crystal & system & functional & remark & result \\
\hline
pristine am-InGaZnO₄ surface & N atom (in C8H24N4Ta; bonded to 2 C and Ta; N-C 1.45 Å, N-Ta 2.05 Å) of the adsorbed product of the step Ta(NMe2)5 → Ta(NMe2)4* + NMe2*, adsorption density 0.86 nm⁻² & PBEsol ΔSCF on r²SCAN+rVV10 geometries & not checked against measurements; one small patch, and a learned potential made the glass; the product may have lower forms & core-level N 1s binding-energy shift (relative to N bonded to 2 C and Ta in gaseous Ta(NMe2)5, the mean over its unlike such atoms) 0.69 eV \\
Ta segregated to the Σ11 (113)[11̄0] symmetric tilt GB in face-centred cubic Ir & taking the place of iridium atoms, 1.17 solute atoms per square nanometre & PBEsol + Landauer transport & the same calculation in r2SCAN missed its lab check on pure metals' clean boundaries; may not be converged & RA_doped − RA_clean 0.072 fΩ m²; resistance-area product 0.351 fΩ m²; average electron reflection coefficient 41.8 %; G/A (Landauer) 1.194 ×10¹⁵ S/m² \\
pair of neutral H and Pb atoms in vacuum & lowest state identified, atoms colliding head-on, vs. initial relative kinetic energy & scalar-relativistic PBE0 & not checked against measurements; lacks spin-orbit coupling, which matters here & r_min(E = 1 eV) 1.285 Å; r_min(E = 3 eV) 1.196 Å; r_min(E = 10 eV) 1.020 Å; r_min(E = 30 eV) 0.805 Å; r_min(E = 100 eV) 0.567 Å \\
Sc-doped rocksalt GaN with 50% of the cation sites substituted & fully relaxed Ga₂₄Sc₂₄N₄₈ supercell, one special quasi-random structure & r²SCAN+rVV10 & - & unit-cell dimension a 4.363 Å \\
monoclinic ZrO₂ & rhenium atom occupying a zirconium lattice site, ground-state configuration in each charge state & DFT-r2SCAN & not checked against measurements & ε(+/0) − E_v 2.43 eV; pressure coefficient of the (+1/0) charge transition level with respect to the valence band edge 39 meV/GPa; rate of change with pressure of E_C − E_T for the (+1/0) level -38 meV/GPa \\
A-La₂O₃ & interstitial hydrogen atom next to a nitrogen atom occupying an oxygen lattice site, charge 0, on the O site with 6 La at 2.73 Å, atom: N with 1 H at 1.02 Å, 6 La at 2.68 to 2.88 Å and 6 O at 3.11 to 3.18 Å, part of the defect & r²SCAN ΔSCF & such values missed their lab check & N 1s binding energy minus that of nitrogen substituting for oxygen in charge state -1 1.58 eV; initial-state term of ΔE_B(N 1s) (reference: N on the O site, defect charge -1) 1.08 eV; final-state contribution to the N 1s core-level shift relative to N on the O site in charge state -1 0.50 eV \\
the gas-phase dissociative ionization e⁻ + Hf(MeCp)Me → Hf(MeCp)⁺ + CH3 + 2 e⁻ & - & ωB97M-V//ωB97X-D3(BJ) & not checked against measurements; spin-contaminated; a ground state's spin is unsure & thermochemical onset at 0 K 9.00 eV \\
Σ5 (001) twist grain boundary in CsCl-type RhAl & - & DFT-r2SCAN & not checked against measurements & grain boundary energy 1.664 J m⁻²; excess volume divided by interface area, δV 0.51 Å \\
gas-phase dissociative electron attachment e⁻ + Si(nBu)F3 → SiF3 + nBu⁻ & - & B2GP-PLYP-D3(BJ)//ωB97X-D3(BJ) & not checked against measurements & thermochemical onset at 0 K 4.26 eV \\
the reaction SiBrI2* → SiBrI* + I* on Si-terminated Mo3Si(110) & - & RPBE//rev-vdW-DF2 & - & energy barrier for the surface reaction from the adsorbed initial state 0.20 eV \\
In-Nb co-doped m-ZrO₂ (P21/c), 3.12 cat% In and 3.12 cat% Nb & fully relaxed Zr₃₀InNbO₆₄ supercell, one special quasi-random structure & DFT-r2SCAN & not checked against measurements & pseudocubic lattice parameter, shortest axis 5.149 Å; intermediate edge length of the pseudocubic cell 5.221 Å; longest edge of the pseudocubic cell 5.329 Å \\
non-crystalline Si₄O₅N₂ & one CH4 molecule, at the minimum-energy site of one simulation cell, centre 2.53 Å from the closest atom of the guest-free glass, closest contact H···O = 2.20 Å & r²SCAN+rVV10 & not checked against measurements; a learned potential made the glass & solution energy (relative to the free gas, negative if bound) -0.01 eV; ZPE correction to E_sol 0.10 eV \\
surface step CO₂(ads) → CO(ads) + O(ads) on CsCl-structured RuSi(110) with mixed Ru/Si termination & - & harmonic transition-state theory on optB88-vdW//rev-vdW-DF2 & the same calculation in rev-vdW-DF2 missed its lab check on barriers & log₁₀ of the forward rate constant k_f (s⁻¹) at 200 °C 7.9; log₁₀ of the forward rate constant k_f (s⁻¹) at 300 °C 8.3; log₁₀ of the forward rate constant k_f (s⁻¹) at 400 °C 8.6; log10 of the reverse rate constant in s⁻¹ at 300 °C, per site at unit coverages 0.7; common logarithm of the reaction probability per molecule striking the surface from the gas at 300 °C -3.8 \\
clean TiN(100) surface & bis(ethylcyclopentadienyl)ruthenium adsorbed on a full inhibitor layer of N,N-dimethylaniline (bound by PhNMe2 → C8H10N* + ½ H2; 2.2 per nm²), simulation cell cross-section 1.78 nm² & rev-vdW-DF2//r²SCAN+rVV10 & not checked against measurements; its electronic state is in doubt & non-dissociative adsorption energy (negative if bound) -0.69 eV \\
aqueous-phase conversion of [Ir(OH)₃(H₂O)₃]⁺ to [Ir(OH)₄(H₂O)₂] with release of H⁺ & - & PBE0-D3(BJ)/SMD//B3LYP-D4 with no outer waters and a literature proton hydration energy & the same calculation in ωB97M-V/SMD missed its lab check; the method's mean absolute error on like measurements is 4.1 log units & pKa value at 25 °C 1.6 \\
dried a-SiO₂ substrate with strained Si exposed at the surface and free OH at 1.4 groups/nm² & reaction O-H* + B2H6 → O-B2H5* + H2, 1.45 nm² surface unit cell, gas-phase pressure of 10 Pa & transition-state theory on optB88-vdW//r²SCAN+rVV10 & r2SCAN+rVV10 missed its lab check on sticking probabilities; one patch of a glass that a learned potential made; other bonds change too; the slab has a lower form; with estimated vibrations & log k (base 10, k in s⁻¹) for the surface reaction from the adsorbed state at 250 °C 0.3 \\